DFT results

formula & space group & method & result \\
\hline
U2Co2Sn & P4/mbm & r²SCAN & distance between the nearest uranium and cobalt atoms 2.70 angstrom; distance between the nearest cobalt and tin atoms 2.82 angstrom \\
strontium metatantalate & P3̄1m & r²SCAN & modulus of rigidity (G) 47.0 GPa; elastic modulus (E) 123 GPa; Poisson coefficient 0.31; mass density 6.98 g/cm^3; modulus of hydrostatic compression 88.9 GPa; universal elastic anisotropy index 1.5 \\
AlCr₂O₇Sr₂Y & Ima2 & r2SCAN+U & electron band mass 0.88 m0 \\
I₆InRb₂Tm & R3̄ & r2SCAN+rVV10 & electron band mass 0.76 m0 \\
AlDy₃NiS₇ & P6₃ & r²SCAN & elastic stiffness constant C11 119 GPa; elastic stiffness constant C12 37.2 GPa; elastic stiffness constant C13 49.5 GPa; elastic stiffness constant C33 118 GPa; elastic stiffness constant C44 41.2 GPa \\
ZnBeF4 & I-4 & HSE06 & calculated smallest direct gap 8.21 eV; calculated band-gap energy (incl. SOC) 8.09 eV \\
AsNiTa₂ & P2₁/m & r²SCAN & elastic stiffness constant C11 344 GPa; elastic stiffness constant C12 171 GPa; elastic stiffness constant C13 163 GPa; elastic stiffness constant C22 369 GPa; elastic stiffness constant C23 167 GPa; elastic stiffness constant C33 319 GPa \\
Cd₂Cs₂S₂Se & C2/m & HSE06 & calculated smallest direct gap 1.91 eV; calculated band-gap energy (incl. SOC) 1.90 eV \\